Computed values

Compound	Method	Remark	Adsorption free energy in the harmonic approximation at 200 °C and 10 Pa [eV]	Adsorption free energy in the harmonic approximation at 300 °C and 10 Pa [eV]	Adsorption free energy in the harmonic approximation at 400 °C and 10 Pa [eV]
HF on the Al-terminated (110) surface of D0₂₃ ZrAl3	RPBE//rev-vdW-DF2	the same calculation in rev-vdW-DF2 missed its lab check on binding energies; some starts fell apart, so it may be short-lived	0.89	1.09	1.28